Calculated properties

NiSi (Pnma), N-O pair (N off-centre on a vacant Ni site and O off-centre on a vacant Ni site), MnP type structure, 96-site supercell, 2.67 Å apart, on lattice sites 3.85 Å apart, sharing 1 host neighbour, N beside 3 Si and 1 Ni, O beside 3 Si; DFT-r2SCAN; relaxation volume difference ΔΩ_rel (pair minus sum of isolated defects): -0.2 Å3; maximum displacement d_max of the host atoms: 0.46 Å; N Bader charge: -2.20 e; nearest N–Si separation: 1.78 Å; N off-site displacement: 1.04 Å; O Bader charge: -1.73 e
Cu (Fm-3m), Co-N pair (Co on Cu's site and interstitial N), 108-site supercell, 4.03 Å apart, sharing 1 host neighbour, N beside 6 Cu; DFT-r2SCAN; relaxation volume difference ΔΩ_rel (pair minus sum of isolated defects): -0.2 Å3; maximum displacement d_max of the host atoms: 0.13 Å; Co Bader charge: 0.20 e; nearest Co–Cu separation: 2.47 Å; Co off-site displacement: 0.03 Å; N Bader charge: -1.20 e
hexagonal Ru (P6₃/mmc, No. 194), Ti_Ru-O_i pair, cell with 96 lattice sites, defect–defect distance 3.13 Å, 2 bridging host atoms, O 4-fold coordinated to Ru; DFT-r2SCAN; relaxation volume difference ΔΩ_rel (pair minus sum of isolated defects): 0.0 Å3; maximum displacement d_max of the host atoms: 0.38 Å; Ti Bader charge: 1.42 e; nearest Ti–Ru separation: 2.62 Å; Ti off-site displacement: 0.04 Å; O Bader charge: -0.96 e
cubic Co (Fm3̄m, No. 225), pair of carbon and oxygen interstitials, pair at 4.31 Å in a cell of 108 lattice sites, no bridging host atoms, 6 Co in the first shell of C, 6 in that of O; DFT-r2SCAN; relaxation volume difference ΔΩ_rel (pair minus sum of isolated defects): 0.1 Å3; maximum displacement d_max of the host atoms: 0.17 Å; C Bader charge: -0.95 e; nearest C–Co separation: 1.86 Å; O Bader charge: -1.16 e; nearest O–Co separation: 1.92 Å
cubic Mo (Im3̄m, No. 229), Al-S complex formed by replacing two Mo atoms with one Al and one S, 108-site supercell, 3.08 Å apart on lattice sites 2.73 Å apart, no shared host neighbours; DFT-r2SCAN; relaxation volume difference ΔΩ_rel (pair minus sum of isolated defects): 1.2 Å3; maximum displacement d_max of the host atoms: 0.06 Å; Al Bader charge: 0.92 e; nearest Al–Mo separation: 2.75 Å; Al off-site displacement: 0.00 Å; S Bader charge: -1.04 e